Compound	Space group	Case	Method	Remark	ZPL energy for hole capture by the +1 charge state [eV]	Lattice reorganization energy λ (h⁺ capture, initial q = +1) [eV]	Mean phonon energy ħω for hole capture at q = +1 [meV]	Lower-bound estimate of the Huang–Rhys parameter S for hole trapping in charge state +1	Classical NMP hole-capture barrier (initial charge state +1) [eV]
monoclinic AgBi3Te5 (silver bismuth telluride)	#12	vacancy on the Te sublattice, site 4i at 0.34 0 0.76	r2SCAN+rVV10 with HSE06 band edges	further charges may be stable	0.35	0.22	10	22.1	0.02